Calculations on CsRbTeCl4Br2 (space group I-4m2) with HSE06 yield an enthalpy of mixing ΔH_mix from the I4/mmm end members Cs2TeCl4Br2 and Rb2TeCl4Br2 of 1.369 meV per atom.